First-principles data

Within SevenNet-l3i5 (machine-learned potential), Y2Sc3InN6 (P3m1) is found to have a min. optical phonon freq. at Γ (imag. as negative) of 76.49 cm^-1.
PbLaAlO<sub>4</sub> (I4mm, #107) was studied in PBEsol, where its min. optical phonon freq. at Γ (imag. as negative) equals 62.26 cm^-1, its mean clamped-ion dielectric constant equals 6.000, its long-wavelength refractive index n<sub>∞</sub> averaged over polarisation directions equals 2.449 and its signed birefringence (n<sub>ε</sub> − n<sub>ω</sub>) equals -0.097.
chalcopyrite AgAlSe<sub>2</sub> ((110)-plane biaxial strain: -3%) was studied in PET-MAD-S 1.6 (machine-learned potential), where its min. optical phonon freq. at Γ (imag. as negative) equals 20.35 cm^-1.
double perovskite barium iron molybdate (Fm3̄m) was studied in SevenNet-0 (machine-learned potential), where its min. optical phonon freq. at Γ (imag. as negative) equals 89.97 cm^-1.
2H-Ag ((0001)-plane biaxial strain: -2%) was studied in SCC-DFTB (tight binding), where its min. optical phonon freq. at Γ (imag. as negative) equals 38.82 cm^-1.
Within MACE-MPA-0+D3(BJ) (machine-learned potential), CsCdP<sub>3</sub>O<sub>6</sub> (R3, #146) is found to have a min. optical phonon freq. at Γ (imag. as negative) of 64.09 cm^-1.
Within PBEsol, HfMoN2 (P4/mmm) (on the lattice of HfZrN2) is found to have a min. optical phonon freq. at Γ (imag. as negative) of -89.64 cm^-1.
TaTiAl<sub>6</sub> (C2/m, #12) was studied in PET-MAD-S 1.6 (machine-learned potential), where its min. optical phonon freq. at Γ (imag. as negative) equals 158.3 cm^-1.
Cs<sub>3</sub>K<sub>2</sub>Cl<sub>5</sub> (P4/mmm, #123) was studied in PET-MAD-S 1.6 (machine-learned potential), where its min. optical phonon freq. at Γ (imag. as negative) equals 13.28 cm^-1.
SnSi<sub>4</sub>Ge<sub>5</sub> (Imm2, #44) was studied in SevenNet-0 (machine-learned potential), where its min. optical phonon freq. at Γ (imag. as negative) equals 48.22 cm^-1.
SnSiO<sub>4</sub> (P-3m1, #164) was studied in rigid-ion Morse (force field), where its min. optical phonon freq. at Γ (imag. as negative) equals -217.6 cm^-1.
Cd<sub>3</sub>Se<sub>2</sub>Te (P3m1, #156) ((0001)-plane biaxial strain: +1%) was studied in LDA, where its min. optical phonon freq. at Γ (imag. as negative) equals 27.50 cm^-1.
TaWAl<sub>6</sub> (P-6m2, #187) was studied in EAM (force field), where its min. optical phonon freq. at Γ (imag. as negative) equals -46.00 cm^-1.
Within PET-OMat-S (machine-learned potential), ScNbCo<sub>2</sub>Bi<sub>2</sub> (R3m, #160) is found to have a min. optical phonon freq. at Γ (imag. as negative) of 92.93 cm^-1.
Within r2SCAN, Sr<sub>2</sub>HfO<sub>4</sub> (I4/mmm, #139) (lattice fixed to that of Sr<sub>2</sub>TiO<sub>4</sub>) is found to have a min. optical phonon freq. at Γ (imag. as negative) of 122.2 cm^-1.
Within r2SCAN, tetragonal sodium gallium selenide (NaGaSe₂) (I4/mcm, tetragonal) (in the NaGaTe₂ lattice) is found to have a min. optical phonon freq. at Γ (imag. as negative) of -67.16 cm^-1.